DFT results

RbZnAuS2 (Cmme)
functional: GGA-PBEsol
atomic volume: 24.4 Å^3/atom

In2AlPSb2 (#1)
functional: r²SCAN0+SOC
calculated electronic band gap: 1.81 eV

Ba2Nb2O7 (#12)
functional: PET-OMAD-S (machine-learned potential)
K_0: 51 GPa

Ga5PAs4 (#119), +1.6% biaxial strain in the (001) plane
functional: PET-MAD-S 1.6 (machine-learned potential)
ΔE vs. the undeformed cell: 3.770 meV/atom
⟨σ_∥⟩ (tension positive): 1.670 GPa

Y3ZnCd2In6 (C2/m)
functional: HSE
calculated electronic band gap: 0.00 eV

K2CuGaF6 (#12)
functional: GGA-PBEsol
electron effective mass: 0.78 mₑ

Zr3CuAu2Ga3Sn3 (#2), -3% biaxial strain in the (010) plane
functional: r²SCAN+SOC
density of electronic states g(E) within roughly 0.4 eV on either side of the Fermi level: 0.386 states/eV per atom

V2NbSb (#40)
functional: optB88-vdW
remark: doubtful: it includes the strain energy of another functional's geometry
ΔH_f: -0.15 eV per atom

Sc2InYN4 (#166)
functional: MS1
calculated electronic band gap: 1.15 eV

Y2Se3 (#15)
functional: GAM
remark: doubtful: it includes the strain energy of another functional's geometry
ΔH_f: -1.41 eV per atom

Sc2GaN3 (#139), +1% biaxial strain in the (001) plane
functional: r²SCAN
ΔE vs. the undeformed cell: 2.424 meV/atom
⟨σ_∥⟩ (tension positive): 3.493 GPa

InAlGa3PAs4 (#8)
functional: GGA-PBEsol
atomic volume: 23.2 Å^3/atom